Simulation summary

Calculations on a surface Hf atom (bonded to 6 O, and to Cl of the adsorbate; 1.1 Å below the adsorbate-free surface's top heavy atom) beside intact adsorbed HfCl4 on HfO2(001) (monoclinic, clean surface) (surface coverage 0.95 nm⁻²) with r2SCAN on r2SCAN+rVV10 geometries (remark: the surface is metastable, as it has a lower form; partly dissociated, with a bond stretched by over 18%; a bond of the surface opens) yield a Bader charge of Hf (ground state) of 2.63 e and a Bader charge of Hf (with the core hole, counting its charge) of 2.77 e.
Calculations on a Hf atom (in C8H25HfN4; bonded to 4 N, and to 2 O of the surface) of reacted Hf(NMe2)4 (turned into C8H26HfN4O (with H2O from the slab, on Ge and O)) on (OH + H)/Ge(100)-(2×1) (one pair per dimer, all OH on one side of the row) (surface coverage 0.78 nm⁻²) with r2SCAN on r2SCAN+rVV10 geometries (remark: other products may be lower) yield a Bader charge of Hf (ground state) of 2.51 e, a Bader charge of Hf (with the core hole, counting its charge) of 2.54 e and an adsorbate's gain of Bader electrons with the core hole (which overstates the charge transfer) of 0.36.
Calculations on the hafnium interstitial in tungsten mononitride (WN) in Pm-3m with r2SCAN yield a Bader charge of Hf of 2.10 e, a magnetic moment of Hf of 0 μB, a relaxation volume of 11.9 Å³ and a shortest Hf-N distance of 2.14 Å.
Calculations on Hf_Ni in a-Ni60Nb40 (mean value over the sites sampled) with r2SCAN (remark: a learned potential made the glass) yield a Bader charge of Hf of 1.10 e, a Bader volume of Hf of 14.3 Å³, a magnetic moment of Hf of 0 μB and a distance from Hf to its nearest atom of 2.48 Å.
With r2SCAN, we obtain for hafnium diffusing by the vacancy mechanism in ditungsten carbide (W2C) in P-31m (on the W sublattice, in a pair with one W vacancy) a Bader charge of Hf (in the lowest state) of 1.67 e, a magnetic moment of Hf (in the lowest state) of 0 μB, a relaxation volume (in the lowest state) of 0.2 Å³ and a shortest Hf-C distance (in the lowest state) of 2.18 Å.
With r2SCAN, we obtain for Hf migration by the vacancy mechanism in Ti2CN in I41/amd (an ordered alloy, on Ti's site, paired with a vacancy of Ti) a Bader charge of Hf (in the lowest state) of 2.14 e, a magnetic moment of Hf (in the lowest state) of 0 μB, a relaxation volume (in the lowest state) of 3.3 Å³, a shortest Hf-N distance (in the lowest state) of 2.14 Å and a shortest Hf-C distance (in the lowest state) of 2.19 Å.
Calculations on hafnium interstitial in hydrogenated silicon nitride glass (SiN:H), 20 at.% hydrogen (charge state +1, averaged over the lowest-energy site in each cell) with r2SCAN (remark: the glass is a bond-switching model; charge or spin leaves the guest in some cells) yield a Bader charge of Hf of 2.16 e and a net spin moment of 1 μB.
Calculations on substitutional hafnium on the molybdenum site in molybdenum disilicide (MoSi2) in I4/mmm with r2SCAN yield a Bader charge of Hf of 1.19 e, a magnetic moment of Hf of 0 μB, a relaxation volume of 6.7 Å³, a shortest Hf-Si distance of 2.63 Å and a shortest Hf-Mo distance of 3.22 Å.
With r2SCAN on r2SCAN+rVV10 geometries, we obtain for a Hf atom (in C16H41HfN4; bonded to 4 N, and to O of the surface) of reacted Hf(NEt2)4 (turned into C16H41HfN4 (with H from the slab, on O)) on (OH + H)/Si(100)-(2×1) (one pair per dimer, all OH on one side of the row) (surface coverage 0.42 nm⁻²) (remark: the surface is metastable, as it has a lower form; other products may be lower) a Bader charge of Hf (ground state) of 2.42 e, a Bader charge of Hf (with the core hole, counting its charge) of 2.41 e and an adsorbate's gain of Bader electrons with the core hole (which overstates the charge transfer) of 0.23.
With r2SCAN, we obtain for substitutional magnesium on the zirconium site paired with substitutional hafnium on the zirconium site in baddeleyite (zirconia) (charge -2, atom: Hf with 7 O at 2.08 to 2.27 Å, part of the defect) a Bader charge of Hf (ground state) of 2.65 e.
Calculations on a substitutional hafnium atom in tantalum (Ta) in Im-3m with r2SCAN yield a Bader charge of Hf of 0.93 e, a magnetic moment of Hf of 0 μB, a relaxation volume of 3.5 Å³ and a shortest Hf-Ta distance of 2.92 Å.
Calculations on substitutional hafnium on the aluminum site paired with substitutional gallium on the aluminum site in aluminum nitride (AlN) (charge -1, atom: Hf with 4 N at 2.02 to 2.19 Å, part of the defect) with r2SCAN yield a Bader charge of Hf (ground state) of 2.14 e.
Calculations on substitutional hafnium on the tantalum site in tantalum nitride (TaN) in P-62m (most stable of the symmetry-inequivalent sites) with r2SCAN yield a Bader charge of Hf of 2.04 e, a magnetic moment of Hf of 0 μB, a relaxation volume of 2.1 Å³ and a shortest Hf-N distance of 2.20 Å.